{"formula": "dissociative electron attachment to gas-phase TiCl3(NCO) yielding TiCl2(NCO)⁻ + Cl", "xc": "CCSD(T)//ωB97X-D3(BJ)", "remark": "not checked against measurements; a large triples correction", "thermochemical threshold energy at 0 K [eV]": 1.98}
{"formula": "the gas-phase dissociative ionization e⁻ + LaCl2(OEt) → LaCl(OEt) + Cl⁺ + 2 e⁻", "xc": "B2GP-PLYP-D3(BJ)//ωB97X-D3(BJ)", "remark": "not checked against measurements", "thermochemical threshold energy at 0 K [eV]": 18.13}
{"formula": "gas-phase dissociative electron attachment e⁻ + Fe(dmbd)(CO)3 → Fe(dmbd)(CO)2⁻ + CO", "case": "dmbd: 2,3-dimethylbutadiene", "xc": "r2SCAN-D4//ωB97X-D3(BJ)", "remark": "not checked against measurements; the double hybrid and the other functionals disagree", "thermochemical threshold energy at 0 K [eV]": 0.36}
{"formula": "the gas-phase dissociative ionization e⁻ + P(NH2)(NHtBu)2 → P(NH2)(NHtBu) + NHtBu⁺ (rearranged) + 2 e⁻", "xc": "PBE0-D3(BJ)//ωB97X-D3(BJ)", "remark": "not checked against measurements", "thermochemical threshold energy at 0 K [eV]": 8.03}
{"formula": "the gas-phase dissociative electron attachment e⁻ + SiCl3(hmds) → SiCl3⁻ + hmds", "case": "hmds: bis(trimethylsilyl)amido", "xc": "B2GP-PLYP-D3(BJ)//ωB97X-D3(BJ)", "remark": "not checked against measurements", "thermochemical threshold energy at 0 K [eV]": 2.07}
{"formula": "gas-phase dissociative electron attachment e⁻ + GeCl3(OMe) → GeCl3⁻ + OCH3", "xc": "CCSD(T)//ωB97X-D3(BJ)", "remark": "not checked against measurements", "thermochemical threshold energy at 0 K [eV]": -0.03}
{"formula": "the gas-phase dissociative ionization e⁻ + Mg(NH2)(OtBu) → Mg(NH2) + OtBu⁺ (rearranged) + 2 e⁻", "xc": "CCSD(T)//ωB97X-D3(BJ)", "remark": "not checked against measurements", "thermochemical threshold energy at 0 K [eV]": 10.28}
{"formula": "the gas-phase ion-pair formation e⁻ + ScCl2(NMe2) → ScCl(NMe2)⁺ + Cl⁻ + e⁻", "xc": "PBE0-D3(BJ)//ωB97X-D3(BJ)", "remark": "not checked against measurements", "thermochemical threshold energy at 0 K [eV]": 7.80}